First-principles data

molybdenum phosphide (10-10) on top of cubic zinc sulfide (110) / r2SCAN+rVV10 / shortest interatomic distance across the interface: 2.30 angstrom / interface dipole: 0.436 eV
Fm-3m Au(111) on P63mc ZnO(11-20) / r2SCAN+rVV10 / shortest interatomic distance across the interface: 2.39 angstrom / interface dipole: 0.111 eV
1T'-MoTe2(001) on top of beryllium telluride (110) / r2SCAN+rVV10 / shortest interatomic distance across the interface: 3.71 angstrom / interface dipole: 0.0812 eV
Cmc21 BaMgF4(010) on Ia-3d Y3Al5O12(110) / r2SCAN+rVV10 / shortest interatomic distance across the interface: 1.74 angstrom
Ba2Nb5O9(001) on top of aluminum antimonide (110) / r2SCAN+rVV10 / shortest interatomic distance across the interface: 3.43 angstrom / interface dipole: -2.33 eV
PdCu3(110) on top of silver iodide (110) / r2SCAN+rVV10 / shortest interatomic distance across the interface: 2.59 angstrom / interface dipole: -1.64 eV
hafnium nitride (100) on top of beryllium sulfide (100) / r2SCAN+rVV10 / shortest interatomic distance across the interface: 1.67 angstrom / interface dipole: -1.25 eV
SrSn(001) on top of sodium fluoride (100), coincidence cell 2 / r2SCAN+rVV10 / shortest interatomic distance across the interface: 2.47 angstrom / interface dipole: 1.40 eV
YCu5(10-10) on top of magnesium silicon nitride (120) / r2SCAN+rVV10 / shortest interatomic distance across the interface: 2.23 angstrom / interface dipole: -0.387 eV
aluminum(110) on top of gallium phosphide (110) / r2SCAN+rVV10 / shortest interatomic distance across the interface: 2.39 angstrom / interface dipole: -1.01 eV
strontium orthovanadate (01-12) on top of trigonal silica(10-10), coincidence cell 2 / r2SCAN+rVV10 / shortest interatomic distance across the interface: 1.63 angstrom
Fm-3m Ag(110) on Fd-3m ZnAl2O4(110) / r2SCAN+rVV10 / shortest interatomic distance across the interface: 2.27 angstrom / interface dipole: -0.312 eV
iridium(111) on top of titanium dioxide (101) [P42/mnm] / r2SCAN+rVV10 / shortest interatomic distance across the interface: 2.03 angstrom / interface dipole: 0.441 eV
Fm-3m TiC(100) on P42/mnm SnO2(100) / r2SCAN+rVV10 / shortest interatomic distance across the interface: 1.35 angstrom / interface dipole: -1.74 eV
terbium arsenide (100) on top of sodium chloride (100) / r2SCAN+rVV10 / shortest interatomic distance across the interface: 3.22 angstrom / interface dipole: 0.323 eV
gold(111) on top of ZnPdF6(0001) / r2SCAN+rVV10 / shortest interatomic distance across the interface: 2.63 angstrom / interface dipole: -3.06 eV